DFT results

r²SCAN predicts that Hf$_2$Cu$_4$ZnAl (P$\bar{3}$m1, No. 164) has a computed band gap of 0.00 eV. HSE predicts that SrAg$_4$P$_2$ (R$\bar{3}$m, No. 166) has a computed band gap of 0.00 eV.